Computed values

We ran r²SCAN with the gap of HSE06, with independent particles on orthorhombic ZnSiN2 in Pna21 and found that its n_max at 532 nm is 2.16. When MoMg3N4 in Pmn2_1 is calculated with r²SCAN with the gap of HSE06, with independent particles, the n_max at 532 nm is 2.42. We ran r²SCAN with the gap of HSE06, with independent particles on Ba3WN4 in Pbca and found that its n_max at 532 nm is 2.48. We ran r²SCAN with the gap of HSE06, with independent particles on WCa2SrN4 in Pbca and found that its n_max at 532 nm is 2.39. We ran r²SCAN with the gap of HSE06, with independent particles on HfSnO4 in Cmmm and found that its n_max at 532 nm is 2.08. We ran r²SCAN with the gap of HSE06, with independent particles on LiTaO3 (lithium metatantalate) in Pnma and found that its n_max at 532 nm is 2.28. When zircon-type hafnium(IV) silicate is calculated with r²SCAN with the gap of HSE06, with independent particles, the n_max at 532 nm is 1.92. When Mg5SeS4 in I4/mmm is calculated with r²SCAN with the gap of HSE06, with independent particles, the n_max at 532 nm is 2.36. We ran r²SCAN with the gap of HSE06, with independent particles on Sr2CaWO6 in P21/c and found that its n_max at 532 nm is 2.06. We ran r²SCAN with the gap of HSE06, with independent particles on Sr2Si5N8 in Pmn21 and found that its n_max at 532 nm is 2.09. When LiSi2N3 in Cmc2_1 is calculated with r²SCAN with the gap of HSE06, with independent particles, the n_max at 532 nm is 2.00. When Al2GaP3 in Cc is calculated with r²SCAN with the gap of HSE06, with independent particles, the n_max at 532 nm is 3.05.